| formula | system | functional | remark | result |
|---|---|---|---|---|
| a-SiO2 (4.1 OH/nm²) | inhibitor layer of isopropanol (bound by iPrOH → C3H7O* + H*, opening a bond of the surface), slab cell with a surface area of 1.45 nm² | HSE06-D3(BJ)//r2SCAN+rVV10 | r2SCAN+rVV10 missed its lab check on layers' densities and losses; one more molecule would fit; one patch of a glass that a learned potential made; sensitive to the site; the slab has a lower form; this layer may not form | saturation coverage θ_sat (filled until no sites remain or further molecules gain over 0.7 eV less than the first) 1.4 molecules per nm² |
| a-HfO2 (6.7 OH/nm²) | inhibitor layer of (tert-butyl)(dimethylamino)dimethylsilane (bound by SiMe2(tBu)(NMe2) + H* → SiC6H15* + C2H7N), slab cell with a surface area of 1.19 nm² | optB88-vdW//r2SCAN+rVV10 | r2SCAN+rVV10 missed its lab check on layers' densities and losses; one patch of a glass that a learned potential made; this layer may not form | saturation coverage θ_sat (filled until no sites remain or further molecules gain over 0.5 eV less than the first) 1.7 molecules per nm² |
| a-Al2O3 (7.2 OH/nm²) | inhibitor layer of 1,2-ethanedithiol (bound by ethanedithiol + OH* → C2H5S2* + H2O), slab cell with a surface area of 1.11 nm² | HSE06-D3(BJ)//r2SCAN+rVV10 | r2SCAN+rVV10 missed its lab check on layers' densities and losses; one patch of a glass that a learned potential made; the full layer is unfavourable at 200 °C and 100 Pa; the slab has a lower form | saturation coverage θ_sat (filled until no sites remain or further molecules gain over 0.5 eV less than the first) 2.7 molecules per nm² |
| bare W(110) | inhibitor layer of 1,2,4-triazole (bound by triazole → C2H3N3*), 1.48 nm² cell | optB88-vdW//r2SCAN+rVV10 | r2SCAN+rVV10 missed its lab check on layers' densities and losses; sensitive to the site | saturation coverage θ_sat (filled until no sites remain or further molecules gain over 2.5 eV less than the first) 3.4 molecules per nm² |